First-principles data

According to HSE06 + spin-orbit coupling, CrAg6SiO8 (space group I41/amd, #141) has a 600 K intrinsic carrier concentration of 9e+16 cm^-3 and a 900 K intrinsic carrier concentration of 1.5e+18 cm^-3.
At the HSE06 + spin-orbit coupling level, YSbS3 (space group P21/m, #11) shows a 900 K intrinsic carrier concentration of 3.2e+16 cm^-3.
According to HSE06 + spin-orbit coupling, Bi2Sr4O (space group I4/mmm, #139) has a 600 K intrinsic carrier concentration of 3.6e+15 cm^-3 and a 900 K intrinsic carrier concentration of 1.3e+17 cm^-3.
At the HSE06 + spin-orbit coupling level, SnCdCu2SeS3 (space group Cm, #8) shows a 600 K intrinsic carrier concentration of 1.9e+15 cm^-3 and a 900 K intrinsic carrier concentration of 9.2e+16 cm^-3.
According to HSE06 + spin-orbit coupling, AgYSi (space group P-62m, #189) has a 300 K intrinsic carrier concentration of 1.8e+20 cm^-3, a 600 K intrinsic carrier concentration of 2.3e+20 cm^-3 and a 900 K intrinsic carrier concentration of 3.1e+20 cm^-3.
At the HSE06 + spin-orbit coupling level, W2Ca3N6 (space group I4/mmm, #139) shows a 300 K intrinsic carrier concentration of 4.9e+20 cm^-3, a 600 K intrinsic carrier concentration of 5e+20 cm^-3 and a 900 K intrinsic carrier concentration of 5.2e+20 cm^-3.
According to r2SCAN + spin-orbit coupling, Ag3PTe4 (space group Pmn21, #31) (remark: The undoped crystal's own electrons and holes change the coefficient by 10 μV/K or more up to 10¹⁸ per cm³ at 300 K, up to 10¹⁹ at 600 K and up to 10²⁰ at 900 K, and the second set's often at heavier doping and lower temperature too. Those values hang on the gap, and on giving electrons and holes the same relaxation time. r2SCAN usually makes a gap too narrow. HSE06 gives these bands a gap of 0.52 eV) has a 300 K intrinsic carrier concentration of 2.7e+17 cm^-3, a 600 K intrinsic carrier concentration of 5.8e+18 cm^-3 and a 900 K intrinsic carrier concentration of 2.7e+19 cm^-3.
At the HSE06 + spin-orbit coupling level, CoHfP (space group Pnma, #62) shows a 300 K intrinsic carrier concentration of 9.2e+19 cm^-3, a 600 K intrinsic carrier concentration of 1.8e+20 cm^-3 and a 900 K intrinsic carrier concentration of 3.3e+20 cm^-3.
According to r2SCAN + spin-orbit coupling, SnCdCu2Se3S (space group Cm, #8) (remark: The undoped crystal's own electrons and holes change the coefficient by 10 μV/K or more up to 10¹⁹ per cm³ at 300 K, up to 10²⁰ at 600 K and up to 10²⁰ at 900 K, and the second set's often at heavier doping and lower temperature too. Those values, of which some even have their sign reversed, hang on the gap, and on giving electrons and holes the same relaxation time. r2SCAN usually makes a gap too narrow. HSE06 gives these bands a gap of 0.71 eV) has a 300 K intrinsic carrier concentration of 7.3e+17 cm^-3, a 600 K intrinsic carrier concentration of 4.8e+18 cm^-3 and a 900 K intrinsic carrier concentration of 1.5e+19 cm^-3.
At the HSE06 + spin-orbit coupling level, ordered AlSb0.75As0.25 (space group P-43m, #215) shows a 600 K intrinsic carrier concentration of 1.2e+14 cm^-3 and a 900 K intrinsic carrier concentration of 1.4e+16 cm^-3.
According to r2SCAN + spin-orbit coupling, ZrCuNaS3 (space group Cmcm, #63) (remark: The undoped crystal's own electrons and holes change the coefficient by 10 μV/K or more up to 10¹⁸ per cm³ at 600 K and up to 10¹⁹ at 900 K, and the second set's often at heavier doping and lower temperature too. Those values hang on the gap, and on giving electrons and holes the same relaxation time. r2SCAN usually makes a gap too narrow. HSE06 gives these bands a gap of 1.40 eV) has a 600 K intrinsic carrier concentration of 8.6e+16 cm^-3 and a 900 K intrinsic carrier concentration of 2e+18 cm^-3.
According to r2SCAN + spin-orbit coupling, Cu2La2O2TeSe (space group P4mm, #99) has a 900 K intrinsic carrier concentration of 8.7e+15 cm^-3.
According to r2SCAN + spin-orbit coupling, CdCuAgSiTe4 (space group I-4, #82) (remark: The undoped crystal's own electrons and holes change the coefficient by 10 μV/K or more up to 10¹⁸ per cm³ at 600 K and up to 10¹⁹ at 900 K, and the second set's often at heavier doping and lower temperature too. Those values, of which some even have their sign reversed, hang on the gap, and on giving electrons and holes the same relaxation time. r2SCAN usually makes a gap too narrow. HSE06 gives these bands a gap of 0.96 eV) has a 300 K intrinsic carrier concentration of 1.8e+14 cm^-3, a 600 K intrinsic carrier concentration of 1.1e+17 cm^-3 and a 900 K intrinsic carrier concentration of 1.4e+18 cm^-3.
At the HSE06 + spin-orbit coupling level, Hg2BeTe3 (space group Cmc21) shows a 600 K intrinsic carrier concentration of 7.6e+14 cm^-3 and a 900 K intrinsic carrier concentration of 3.6e+16 cm^-3.
At the HSE06 + spin-orbit coupling level, ordered ZnGeAs0.5P1.5 (space group C2, #5) shows a 900 K intrinsic carrier concentration of 1.6e+15 cm^-3.
According to r2SCAN + spin-orbit coupling, As2Te2Se (space group R-3m, #166) (remark: The undoped crystal's own electrons and holes change the coefficient by 10 μV/K or more up to 10¹⁸ per cm³ at 600 K and up to 10¹⁹ at 900 K, and the second set's often at heavier doping and lower temperature too. Those values, of which some even have their sign reversed, hang on the gap, and on giving electrons and holes the same relaxation time. r2SCAN usually makes a gap too narrow. HSE06 gives these bands a gap of 0.62 eV) has a 300 K intrinsic carrier concentration of 1.5e+15 cm^-3, a 600 K intrinsic carrier concentration of 4.8e+17 cm^-3 and a 900 K intrinsic carrier concentration of 5.6e+18 cm^-3.
According to r2SCAN + spin-orbit coupling, In2TeSe2 (space group C2/m, #12) (remark: The undoped crystal's own electrons and holes change the coefficient by 10 μV/K or more up to 10¹⁸ per cm³ at 600 K and up to 10¹⁹ at 900 K, and the second set's often at heavier doping and lower temperature too. Those values, of which some even have their sign reversed, hang on the gap, and on giving electrons and holes the same relaxation time. r2SCAN usually makes a gap too narrow. HSE06 gives these bands a gap of 0.91 eV) has a 600 K intrinsic carrier concentration of 9.7e+16 cm^-3 and a 900 K intrinsic carrier concentration of 2e+18 cm^-3.
At the r2SCAN + spin-orbit coupling level, Sn2Ba4O (space group P21/m, #11) (remark: The undoped crystal's own electrons and holes change the coefficient by 10 μV/K or more up to 10²⁰ per cm³ at 300 K, up to 10²⁰ at 600 K and up to 10²⁰ at 900 K, and the second set's often at heavier doping and lower temperature too. Those values, of which some even have their sign reversed, hang on the overlap, and on giving electrons and holes the same relaxation time. r2SCAN can close a real gap. HSE06 gives these bands no gap) shows a 300 K intrinsic carrier concentration of 4.9e+19 cm^-3, a 600 K intrinsic carrier concentration of 1.2e+20 cm^-3 and a 900 K intrinsic carrier concentration of 2.1e+20 cm^-3.
At the HSE06 + spin-orbit coupling level, BiSb3Te6 (space group Cm) shows a 300 K intrinsic carrier concentration of 4e+17 cm^-3, a 600 K intrinsic carrier concentration of 6.2e+18 cm^-3 and a 900 K intrinsic carrier concentration of 2.2e+19 cm^-3.
At the HSE06 + spin-orbit coupling level, Bi2AsS2 (space group C2/m, #12) shows a 300 K intrinsic carrier concentration of 7.4e+17 cm^-3, a 600 K intrinsic carrier concentration of 6.8e+18 cm^-3 and a 900 K intrinsic carrier concentration of 2e+19 cm^-3.
At the HSE06 + spin-orbit coupling level, CuYBaTe3 (space group Cmcm, #63) shows a 600 K intrinsic carrier concentration of 3.9e+15 cm^-3 and a 900 K intrinsic carrier concentration of 1.5e+17 cm^-3.
At the HSE06 + spin-orbit coupling level, BaCdGe (space group P63/mmc) shows a 300 K intrinsic carrier concentration of 5.5e+19 cm^-3, a 600 K intrinsic carrier concentration of 7.8e+19 cm^-3 and a 900 K intrinsic carrier concentration of 1.1e+20 cm^-3.
At the HSE06 + spin-orbit coupling level, ZrCu2TeSeS (space group C2/m, #12) shows a 600 K intrinsic carrier concentration of 5.6e+16 cm^-3 and a 900 K intrinsic carrier concentration of 1e+18 cm^-3.
According to r2SCAN + spin-orbit coupling, VCu3Te2Se2 (space group Cmm2, #35) (remark: The undoped crystal's own electrons and holes change the coefficient by 10 μV/K or more up to 10¹⁸ per cm³ at 600 K and up to 10¹⁹ at 900 K, and the second set's often at heavier doping and lower temperature too. Those values hang on the gap, and on giving electrons and holes the same relaxation time. r2SCAN usually makes a gap too narrow) has a 600 K intrinsic carrier concentration of 2.6e+17 cm^-3 and a 900 K intrinsic carrier concentration of 5.2e+18 cm^-3.